Computed values

r²SCAN predicts that Mg impurity at the Σ9 (114)[1-10] symmetric tilt grain boundary in body-centered cubic Mo (most stable site, one solute atom per 0.84 nm²) has a shortest Mg-Mo distance from the solute of 2.81 angstrom, a Bader charge on the Mg solute atom of 1.57 e and a Mg solute Voronoi volume of 20.1 Å^3.